Simulation summary

At the r2SCAN level, Y-site Bi in cubic Y2O3 (on the Y site with 6 O neighbours at a mean 2.28 Å, net spin 1 μB at charge +1 and 0 μB at charge 0) (remark: one charge is never the lowest (negative U); such values missed their lab check) shows a relaxation energy (charge +1, from the geometry of charge 0) of 0.86 eV, a Huang Rhys factor (charge +1, from the geometry of charge 0) of 15, an effective phonon energy (charge +1, along the +1/0 configuration coordinate) of 51 meV, a relaxation energy (charge 0, from the geometry of charge +1) of 0.97 eV, a Huang Rhys factor (charge 0, from the geometry of charge +1) of 17 and an effective phonon energy (charge 0, along the +1/0 configuration coordinate) of 52 meV.
According to r2SCAN ΔSCF, O on As's site next to a vacancy of Al in zinc-blende AlAs in F-43m (charge -2, atom: As with 3 Al at 2.40 to 2.41 Å, 2.2 Å from the defect) (remark: such values missed their lab check; one k-point can split like atoms by about 0.3 eV) has a core-level As 3d binding-energy shift (relative to the perfect crystal) of -1.49 eV, an initial-state part of the As 3d shift (relative to the perfect crystal) of -1.43 eV and a final-state (screening) part of the As 3d shift (relative to the perfect crystal) of -0.06 eV.
According to ωB97M-V//r2SCAN+rVV10, the reaction O-H* + SiH2Cl2 → O-SiH2Cl* + HCl (first ligand exchange) on hydroxylated anatase TiO2(001) with 4.7 terminal OH/nm² (1.28 nm² cell) (remark: not checked against measurements) has a reaction energy (from the separated reactants to the separated products, at the best site found) of -0.35 eV.
At the HSE06 level, S-site Br in stibnite Sb2S3 (on the 4c site with 3 Sb neighbours at a mean 2.75 Å) shows a distance from the Br atom to its nearest neighbour, Sb (charge +1) of 2.89 Å, a displacement of the Br atom from the lattice site (charge +1) of 0.08 Å, a distance from the Br atom to its nearest neighbour, Sb (charge -1) of 2.67 Å and a displacement of the Br atom from the lattice site (charge -1) of 0.12 Å.